Simulation summary

crystal & symmetry & theory & remark & highest zone-center phonon [cm⁻¹] \\
\hline
TaW$_2$Ru & C2/m & SevenNet-l3i5 (machine-learned potential) & without LO-TO splitting & 211 \\